2H-WSe2 (P63/mmc), Ge on W's site by r2SCAN+rVV10 (remark: the spin is unsure) → no. of unpaired e⁻ (charge -1) 1, no. of unpaired e⁻ (charge -2) 0.0, on-site magnetic moment of Ge in the -1 charge state, integrated over the PAW sphere 0.01 μB
gaseous PHMe2, name: dimethylphosphine by ωB97M-V without VV10//ωB97X-D3(BJ) (remark: not checked against measurements) → orientationally averaged static electronic polarizability 8.20 Å^3
asymmetric 54.0° grain boundary (-2 -11 8)/(-4 -1 2) (Σ63) in bcc Mo by RPBE (remark: not checked against measurements) → grain-boundary energy γ$_{GB}$ 1.8 J m-2
monoclinic Nb6C5 (C2/m), r2SCAN structure, axes c < a < b by LAK + Boltzmann transport with a constant mean free path (remark: the same calculation in r2SCAN missed its lab check) → ordinary Hall coefficient R$_0$ in the weak-field limit at 295 K, averaged over directions (negative for electron-like carriers) -2.95 ×10⁻¹⁰ m³/C
α-cristobalite SiO$_2$(101) surface with a single-silanol density of 4.9 nm⁻², reaction O-SiMe2(NMe2)* → O-SiHMe2* + MeN=CH2 (β-hydride elimination; following O-H* + SiMe2(NMe2)2 → O-SiMe2(NMe2)* + HNMe2; the grafted Si is bonded to one O of the surface), in-plane supercell area 1.63 nm² by r2SCAN+rVV10 (remark: not checked against measurements) → activation energy 3.63 eV, E$_b$,rev referenced to the adsorbed products 1.45 eV
gas-phase reaction TaBr5 → TaBr4 + Br by a collision-limit estimate on r2SCAN-D4//PBE0-D3(BJ) with Lindemann falloff (remark: not checked against measurements) → log k upper limit (base 10, k in s⁻¹) at 300 °C and 100 Pa N$_2$ -8.8
elementary step SiF$_3$CH$_3$* + * → SiF$_2$CH$_3$* + F* on W(110) by rev-vdW-DF2 (remark: DFT didn't follow the whole path) → silicon-fluorine distance in the activated complex (bond being broken) 1.68 angstrom, magnitude of the TS imaginary frequency with the slab atoms held fixed 107 cm⁻¹, net Bader charge of the adsorbate at the transition state -0.34 e, ZPE(TS) − ZPE(reactant state) -0.03 eV
boron nitride (F$\bar{4}$3m, #216), O$_\text{i}$, -2 charge state, 1 × 10²⁰ defects per cm³, excluding phonon scattering by free carriers by PBEsol (partly with r2SCAN force constants) + T-matrix and Boltzmann transport (remark: the same calculation in r2SCAN missed its lab check on dopants that give free carriers; the defect's scattering is probably a little low) → lattice thermal conductivity at 300 K with defect scattering from force-constant changes only (defect mass neglected) 320 W/(m·K)
In-Ga-Zn oxide (amorphous, 1:3:2 metal atomic ratio), O atom (bonded to 3 Ga; 2.84 Å from the defect) at an O vacancy holding one H (charge +1; as H on metal; the missing O was bonded to 1 In, 1 Ga and 2 Zn; nearest metals Ga at 1.7 Å, Zn at 2.1 Å, Zn at 2.3 Å, In at 2.8 Å and Ga at 3.5 Å) by DFT-r2SCAN (remark: not checked against measurements; a learned potential made the glass; without the cell's charged background, about 0.2 eV higher per unit of positive charge; with the core hole its sign may differ) → initial-state chemical shift of the O 1s binding energy from its mean in the defect-free film 1.01 eV, O 1s BE shift (initial state only, same atom, defective minus pristine) -0.02 eV
the gas-phase dissociative electron attachment e⁻ + SiF3(NMe2) → SiF2(NMe2) + F⁻ by PBE0-D3(BJ)//ωB97X-D3(BJ) (remark: not checked against measurements) → thermochemical reaction threshold ΔE(0 K) 3.48 eV
amorphous Ga-Zn-O with Ga:Zn = 2:1, Ga atom (neighbours O at 1.84, 1.85 and 1.90 Å; H at 1.63 Å; nearest metal Ga at 3.12 Å; 1.63 Å from the defect) at an O vacancy holding one H (charge 0; as H on metal; the missing O was bonded to 3 Ga; nearest metals Ga at 1.6 Å, Ga at 1.9 Å, Ga at 2.1 Å, Ga at 3.6 Å and Ga at 3.6 Å) by LAK on r2SCAN geometries (remark: not checked against measurements; a learned potential made the glass; the isotropic part lacks core polarization; this form is never the stable one in HSE06) → ⁶⁹Ga Fermi-contact hyperfine constant 574 MHz, ⁶⁹Ga principal HFCC (smallest in magnitude) 547 MHz, intermediate-magnitude principal value of the ⁶⁹Ga hyperfine tensor 549 MHz, principal ⁶⁹Ga hyperfine coupling constant of largest magnitude 628 MHz
In$_2$O$_3$ in the amorphous state, O atom (neighbours In at 2.06 Å (which has 6 O), In at 2.07 Å (5 O), In at 2.23 Å (6 O)), defect-free, melt-quenched sample 4, broadened by 1 eV, energy scale aligned to the experimental peak of ZnO by r2SCAN with half a core hole (remark: such values missed their lab check; a learned potential made the glass) → O K-edge XANES onset energy at σ = 0.25 Mb 531.03 eV, E$_{centroid}$ (O K-edge XAS, 528–548 eV) 538.21 eV, energy position of peak 1 of 2 in the O K-edge X-ray absorption near-edge structure 533.8 eV, hν at the 2nd of 2 O K-edge absorption maxima 537.5 eV
o-HfO$_2$ (Pca2₁, polar), (111)-oriented film, +3% biaxial strain by r2SCAN+rVV10 → mean Born charge of hafnium 5.20 e, mean Born charge of oxygen -2.60 e
otherwise hydrogen-passivated GaN(0001) with an in-plane strain of −3.0%, reaction NH2* + H* → NH3(g) (recombinative desorption) at two neighbouring top atoms (Ga-NH2 and Ga-H), H-covered to 0.75 monolayer, 0.99 nm² periodic surface cell by transition-state theory on ωB97M-V//r2SCAN+rVV10 (remark: r2SCAN+rVV10 missed its lab check on barriers; the products lie above the transition state; the surface rearranged as it relaxed) → log10(k/s⁻¹) at 700 °C 3.6, log10(k/s⁻¹) at 900 °C 5.3, log10(k/s⁻¹) at 1100 °C 6.6
substitutional N at the O site in a-InGaZnO with In:Ga:Zn = 1:1:4, at an O site with original bond lengths of 1.85 and 1.85 Å (Ga–O) and 1.92 Å (Zn–O) by DD-PBE0 (remark: a learned potential made the glass; not checked against measurements, and a related check on crystals missed; one site in one model) → reaction energy for filling the oxygen vacancy with ½N$_2$ (charge state 0 → -1, Fermi level at the CBM, negative if favorable) -0.88 eV, reaction energy for filling the oxygen vacancy with ½N$_2$ (charge state +2 → -1, Fermi level at the CBM, negative if favorable) -1.93 eV
shorted PbTiO$_3$ FeCAP (P4mm phase, (001) orientation) with SrO-terminated SrRuO$_3$(001) on both sides, 17 cation planes thick, ending in TiO2, cubic perovskite SrRuO3 strained to fit the film, abrupt single-domain model, with Sn in place of all the outermost cations at its top interface by RPBE on r2SCAN+rVV10 geometries (remark: not checked against measurements) → energy difference between polarization states (up minus down) 0.73 J m-2
SrSnO$_3$ perovskite, (111)-oriented film under +2% biaxial strain, space group P21/c, pseudocubic axes with a ≤ b ≤ c, single domain, 0 K, constant strain by DFT-PBEsol (remark: not checked against measurements) → out-of-plane dielectric constant between fields of ±1 MV/cm 16.6, induced polarization along the film normal at E = 1 MV/cm 1.38 μC/cm², dielectric energy storage density under a field of 1 MV/cm perpendicular to the film 0.69 J/cm³
cyclo[CH(SiH$_3$)CHCHCHCH]* on Co/Si-terminated CoSi$_2$(110) by rev-vdW-DF2 (remark: this method missed its lab check) → surface binding energy of the adsorbate, E$_b$ (negative if bound) -1.42 eV, ΔE$_f$ (vs. SiH$_4$(g), CH$_4$(g), H$_2$(g)) 4.57 eV
bare Cu(111) surface, reaction HfCp2Me2 → Hf(C5H5)Me2* + C5H5* (HfCp2Me2 = bis(cyclopentadienyl)dimethylhafnium), surface cell area 0.88 nm², p = 10 Pa by transition-state theory on r2SCAN+rVV10 (remark: this method missed its lab check on sticking probabilities; crowded by its periodic images; the product can fall back, so it assumes a further step that takes 1 s; with estimated vibrations) → log10 of the net rate per site in s⁻¹ at 150 °C, ignoring competing reactions -5.1, log10 of the net rate per site in s⁻¹ at 250 °C, ignoring competing reactions -5.4, log10 of the net rate per site in s⁻¹ at 350 °C, ignoring competing reactions -6.7, log10 of the net rate per site in s⁻¹ at 450 °C, ignoring competing reactions -7.7
polar orthorhombic (Pca21) Hf0.5Zr0.5O2 with Y on 6.25% of the cation sites and compensating vacancies on 1.56% of the O sites, (001) film at 0% biaxial strain, one quasi-random Hf15Zr15Y2O63 cell by r2SCAN+rVV10 → effective coordination number (ECN) of Y 6.4, average bond length of Y 2.257 angstrom, effective coordination number (ECN) of Hf 6.7, average bond length of Hf 2.131 angstrom, effective coordination number (ECN) of Zr 6.6, average bond length of Zr 2.142 angstrom
periclase (magnesium monoxide), Li$_\text{Mg}$, charge state -1 by DFT-PBEsol → separation between the lithium atom and each of its 6 nearest oxygen atoms 2.16 angstrom, Li–O stretching force constant for the 6 nearest O neighbors -0.6 eV/Å²
clean (2 × 1) Si(001) surface, band of the bend of SiH bonded to two Cl and Ge (the higher in wavenumber of 2 such; one mode per cell) at the reacting site after the step SiH2Cl2(g) → SiHCl2* + H* (at the two atoms of one dimer (bare Ge and bare Ge)), 2.4 nm² per periodic cell by rev-vdW-DF2 (remark: the product may have lower forms) → harmonic vibrational frequency 744 cm⁻¹
wurtzite Al$_{0.67}$Sc$_{0.33}$N(0001) capacitor with short-circuited Mo(110) electrodes, 8 cation planes thick, ordered alloy with zigzag chains of the rarer cation, bcc Mo strained to fit the film, abrupt single-domain model, with 1 N added for each outermost cation at its top interface, polarized away from the top interface by PBEsol on r2SCAN+rVV10 geometries (remark: the same calculation in HSE06 missed its lab check; an electrode reconstructed) → Schottky barrier for electrons Φ$_{Bn}$ (P away from the contact) 1.80 eV, E$_C$ − E$_F$ at the interface that the polarisation points towards 1.05 eV, hole Schottky barrier height with polarization pointing away from the interface 0.87 eV, p-type Schottky barrier with polarisation pointing towards the interface 1.62 eV
a-Ta$_2$O$_5$ (4.7 OH/nm²), H2 adsorbed on a full inhibitor layer of (dimethylamino)trimethylsilane (bound by SiMe3(NMe2) + H* → SiC3H9* + C2H7N; 3.9 per nm²), surface cell area 1.27 nm², p = 10 Pa by transition-state theory on r2SCAN+rVV10 (remark: this method missed its lab check on layers' densities and losses; one patch of a glass that a learned potential made; the slab has a lower form) → log10(θ) at adsorption-desorption equilibrium for the intact molecule, 250 °C, reactions ignored -7.2
InGaZnO$_4$ in the amorphous state, metal atom (of those within 4 Å) whose 1s level changes most at an O vacancy (charge +2) by HSE06 ΔSCF on r2SCAN geometries (remark: not checked against measurements; a learned potential made the glass; some sites include a lasting rearrangement of the glass) → Ga 2p XPS BE shift variability between sites where the probed atom is Ga (1 SD, n = 11) 0.43 eV, In 3d XPS BE shift variability between sites where the probed atom is In (1 SD, n = 21) 0.25 eV, Zn 2p XPS BE shift variability between sites where the probed atom is Zn (1 SD, n = 32) 0.47 eV
ferromagnetic Ni(111) with one Ni atom at a depth of 2.0 Å replaced by N, N displaced from the lattice site after relaxation by BEEF-vdW on rescaled rev-vdW-DF2 geometries (remark: the same calculation in rev-vdW-DF2 missed its lab check on pure metals) → incorporation energy of N in place of Ni (N supplied by gaseous NH$_3$ minus 3/2 H$_2$, removed atom added to the ferromagnetic Ni crystal) 2.41 eV, energy change on moving the impurity to this site from an equivalent site 4.0 Å below the surface -0.46 eV
the gas-phase dissociative electron attachment e⁻ + BMe3(NMe3) → BMe2(NMe3) + CH3⁻ by B2GP-PLYP-D3(BJ)//ωB97X-D3(BJ) (remark: not checked against measurements) → thermochemical reaction threshold ΔE(0 K) 4.00 eV
the gas-phase dissociative electron attachment e⁻ + GeH2(OH2) → GeH(OH2) + H⁻ by B2GP-PLYP-D3(BJ)//ωB97X-D3(BJ) (remark: not checked against measurements) → thermochemical reaction threshold ΔE(0 K) 2.41 eV
bare Ru(0001) surface, reaction [C4H7O]* + Ru(chd)(CO)3 → [C4H7O]Ru(chd)(CO)2* + CO (Ru(chd)(CO)3 = tricarbonyl(1,3-cyclohexadiene)ruthenium) at a full inhibitor layer of butanal (bound by butanal → C4H7O* + ½ H2; 3.8 per nm²), less one molecule per cell,, in-plane cell area 1.57 nm² by r2SCAN+rVV10 → transition-state Ru–O distance (reacting atoms) 3.21 angstrom, transition-state Ru–C distance (reacting atoms) 2.92 angstrom
Al/Ni-terminated NiAl(110) with one Al atom 4.2 Å below the surface replaced by I by RPBE on rescaled rev-vdW-DF2 geometries (remark: the same calculation in rev-vdW-DF2 missed its lab check on pure metals) → incorporation energy of I in place of Al (I supplied by gaseous HI minus ½ H$_2$, displaced atom going to crystalline Al) 4.98 eV
gas-phase reaction MoF6 + SiH3NHSiH3 → Mo(N(SiH3)2)F5 + HF, second reactant: a molecular model of an imide bridge; surface modeled: silicon nitride by transition-state theory with Eckart tunneling on PBE0-D3(BJ)//ωB97X-D3(BJ) (remark: not checked against measurements) → log10 of the bimolecular rate constant in cm³/(molecule·s) at 100 °C (high-pressure limit) -27.4, log10 of the bimolecular rate constant in cm³/(molecule·s) at 200 °C (high-pressure limit) -24.9, log10 of the bimolecular rate constant in cm³/(molecule·s) at 300 °C (high-pressure limit) -23.2, log10 of the bimolecular rate constant in cm³/(molecule·s) at 400 °C (high-pressure limit) -22.0
solid Al(C8H20N3)Cl2 (C8H20N3 has SMILES CN(C)CC[N-]CCN(C)C), molecular crystal (hypothetical), prototype: Ga analogue, space group: P21/c, f.u. per primitive cell: 4, disorder: approximated by an ordered model by r2SCAN-D4//rev-vdW-DF2 (remark: the same calculation in rev-vdW-DF2 missed its lab check on differences between like compounds) → electronic sublimation energy (no vibrational corrections) 94.0 kJ mol⁻¹, enthalpy of sublimation at 298 K, estimated as the static sublimation energy minus 2RT 89.0 kJ mol⁻¹, D4 contribution to ΔE$_{sub}$ (static) 56.1 kJ mol⁻¹